An O atom (bonded to 2 In and 2 Zn at 1.93 to 2.22 Å) in a-InGaZnO4 cooled at a rate of 270 × 10¹² K/s (pristine, quenched model 4) was studied in r²SCAN (remark: such values missed their lab check; a learned potential made the glass), where its nuclear quadrupole coupling constant C_Q of ¹⁷O equals 2.00 MHz and its asymmetry parameter of the nuclear quadrupole interaction equals 0.36.